DFT results

r2SCAN+rVV10 predicts that a 2D sheet of WReS2Se2 [Cm] (number of layers: 1) (remark: doubtful: it includes the strain energy of another functional's geometry) has a formation enthalpy of -0.5 eV atom⁻¹.
DFT-LDA gives In4GaN5 (indium gallium nitride) [I4/m] (remark: doubtful: it includes the strain energy of another functional's geometry) a formation enthalpy of -0.3 eV atom⁻¹.
hybrid DFT (HSE06) predicts that Ta2Al [I4/mcm] (remark: doubtful: it includes the strain energy of another functional's geometry) has a formation enthalpy of -0.2 eV atom⁻¹. Experiment gives Ta2Al (P42/mnm) a formation enthalpy of -34.2 kJ/mol (298 K, Knudsen effusion mass spectrometry).
MS-PBEl gives Nb2TiSe6 (niobium titanium selenide) [C2/m] (remark: doubtful: it includes the strain energy of another functional's geometry) a formation enthalpy of -0.9 eV atom⁻¹.
DFT (r2SCAN) predicts that Pb6Se5S [P-62m] has a formation enthalpy of -0.6 eV atom⁻¹.
DFT (r2SCAN) gives the Fe-Co-Pt-Ni compound Fe2CoPt5Ni4 [P1] a formation enthalpy of -0.2 eV atom⁻¹.
DFT (PBEsol) predicts that the La-Pt-Bi compound LaPtBi [P6_3mc] has a formation enthalpy of -1.0 eV atom⁻¹.
vdW-DF-cx gives Nb3CN2 [P2_1] (remark: doubtful: it includes the strain energy of another functional's geometry) a formation enthalpy of -1.3 eV atom⁻¹.